First-principles data

Calculations on the reaction Mg-O + HF → Mg-F + H-O of one molecule with one Mg-O bond in amorphous MgSiO3 (at one 2.02 Å bond picked for a low product, with the attacked Mg bonded to 5 O, and the leaving O to 1 Si and 2 Mg at angles of 91° and 137° to the bond, at the transition state) with r2SCAN+rVV10 (remark: a learned potential made the glass; other bonds change too; a higher saddle may lie on the way) yield a distance between the attacked Mg and the leaving O of 2.38 Å, an internuclear distance r between the attacked magnesium and the fluorine of the attacking molecule of 2.02 Å, a distance of the transferred hydrogen atom from the molecule's fluorine atom of 1.03 Å and an internuclear distance r from the migrating H to the leaving-group O of 1.46 Å.